1. rock-salt GaTe, iron-on-gallium substitution, 1 in every 27 substituted: r2SCAN (remark: doubtful) average DOS within approximately ±0.4 eV of the Fermi level 0.376 states/eV per atom
2. Y3ScIr4 (P4/mmm), neutral Ir-on-Sc antisite, 32-atom cell, from the pure elements: r2SCAN E_form 3.94 eV
3. YBa2B2O6Cl (#11), lutetium-on-yttrium substitution, 1 in every 4 substituted: PET-OMat-S (machine-learned potential) substitutional energy -0.13 eV
4. ilmenite NbLiO3, selenium-on-oxygen substitution, 1 in every 24 substituted: vdW-DF-cx (remark: doubtful: it includes the strain energy of another functional's geometry) substitutional energy 4.80 eV
5. BiSn3Ag4Ba2 (#115), antimony-on-tin substitution (4-fold site), 1 in every 12 substituted: HSE06 substitutional energy -0.22 eV
6. Sn2In3PdCa3 (#189): r2SCAN+D3(BJ)-ATM calculated energy gap 0.00 eV
7. Hf6Sb2As, (10-10) surface slab, film thickness ~13 Å, plane indexed on the ordered lattice: HSE06 average DOS within approximately ±0.2 eV of the Fermi level 0.422 states/eV per atom
8. AlRu4Ta3 (#166), manganese-on-tantalum substitution (8-fold site), 1 in every 12 substituted: PBEsol (remark: doubtful) degree of spin polarisation around EF -0.56 %, net magnetic moment of the simulation cell (spin only) 4.096 μB
9. IrRu3 (#156), platinum-on-iridium substitution (site 2 of 3), x_Pt = 16.7%: PBEsol (remark: doubtful: differences from other cells or methods may come from unequal k-meshes, smearings or other settings) average DOS within approximately ±0.4 eV of the Fermi level 0.860 states/eV per atom
10. AlZrSc2C (#123), phosphorus-on-carbon substitution, 1 in every 6 substituted: LDA (remark: doubtful: it includes the strain energy of another functional's geometry) substitutional energy 0.30 eV
11. ZrHf2S3Se3 (#157), 2D slab, 3L: rev-vdW-DF2 CBM effective mass 0.42 m₀
12. chalcopyrite ZnGeAs2, nickel-on-zinc substitution, x_Ni = 6.25%: LDA (remark: doubtful) net magnetic moment of the simulation cell (spin only) 0.154 μB, maximum atom-resolved spin moment 0.060 μB
13. GaGe2Sb (#122), neutral gallium-on-germanium antisite, 32-atom supercell, referenced to the pure elements: PBEsol E_form 0.03 eV
14. GeC (#10), 2D slab, 2L: HISS valence band maximum below the vacuum level 5.01 eV
15. BiTeS2O (P4/nmm), (101) surface, 11.3 Å film: r2SCAN+rVV10 surface energy 0.53 J/m²
16. (100)-oriented CdCa2Sb2 surface (#62), 10.7 Å thick: HSE06 calculated energy gap 1.29 eV
17. monoclinic BiBaO3 (#12), manganese-on-bismuth substitution (site 1 of 2), 1 in every 6 substituted: WC average DOS within approximately ±0.4 eV of the Fermi level 0.173 states/eV per atom, degree of spin polarisation around EF 17.89 %, net magnetic moment of the simulation cell (spin only) 3.276 μB, maximum atom-resolved spin moment 2.845 μB
18. (100)-oriented AlCo2Ti2 surface (#127), 10.1 Å thick: r2SCAN work function Φ 3.66 eV
19. MgMoRh2 (P4/mmm), Cd substituting for Mg, 1 in 8: r2SCAN cell parameter a 2.857 Å, unit cell dimension c 7.252 Å, average distance from the dopant site to its 12 nearest neighbors 2.791 Å, atomic volume change ΔΩ/Ω0 0.837 %
20. In3CuPd2La3 (#189): PBEsol average DOS within approximately ±0.2 eV of the Fermi level 0.680 states/eV per atom, G_Hill 28.89 GPa, modulus of elasticity (Hill average) 77.35 GPa, elastic tensor component C11 110.1 GPa, elastic tensor component C12 46.69 GPa, elastic tensor component C13 77.65 GPa
21. ordered HfS0.5Se1.5, 2D slab: LDA E_vac − E_CBM 5.24 eV
22. LaPdCd (P31m), Au substituting for Pd (next to 3 Cd and 6 La), 1 in 9: r2SCAN+SOC average DOS within approximately ±0.4 eV of the Fermi level 0.690 states/eV per atom
23. LiCrCoIO6 (R3): vdW-DF-cx maximum atom-resolved spin moment 2.466 μB
24. AuAg5Ge2 (#38): PBEsol volumetric mass density 10.86 g/cc, mean nearest-neighbour distance 2.835 Å, cell parameter a 4.650 Å, lattice parameter b 5.762 Å, unit cell dimension c 10.06 Å, avg. distance from Ag to its 12 NNs 2.878 Å